| Crystal | Symmetry | System | Method | Remark | Result |
|---|---|---|---|---|---|
| KYS2 | R-3m, rhombohedral | - | DFT (PBE) | - | elastic constant C33 72.07 GPa; elastic constant C44 24.85 GPa; Poisson's ratio (Hill average) 0.235; longitudinal speed of sound in a polycrystal 5.134 km/s; transverse speed of sound in a polycrystal 3.022 km/s; elastic Debye temperature 335.9 K |
| NbSeF2 | P4/mmm, tetragonal | - | DFT (PBE) | - | elastic constant C13 18.57 GPa; elastic constant C33 281.6 GPa; elastic constant C44 25.11 GPa; Poisson's ratio (Hill average) 0.310; longitudinal speed of sound in a polycrystal 5.922 km/s; transverse speed of sound in a polycrystal 3.108 km/s |
| NaPdIn | F-43m, cubic | at 1.5 GPa | MS2 | - | density of states within about 0.2 eV of the Fermi level 0.374 states/eV per atom; mean Fermi velocity 8.638 10⁵ m/s |
| cubic HfO2 | Fm-3m | - | LAK | doubtful: it includes the strain energy of another functional's geometry | energy relative to the Pca21 structure 73.33 meV/atom |